Calculated properties

C6H5FN2 (space group P-1) / r2SCAN+D4 (remark: doubtful) / directionally averaged hole effective mass (harmonic mean): 4.407 m_0
TlCaSbBr6 (space group P312) / vdW-DF3-opt2 / directionally averaged hole effective mass (harmonic mean): 1.398 m_0
Al3Cu3SeS5 (space group P31m) / r2SCAN+D3(BJ) (remark: doubtful) / directionally averaged hole effective mass (harmonic mean): 1.378 m_0
C4H8N10O8 (space group P-1) / HSE06+D3(BJ) (remark: doubtful) / directionally averaged hole effective mass (harmonic mean): 6.613 m_0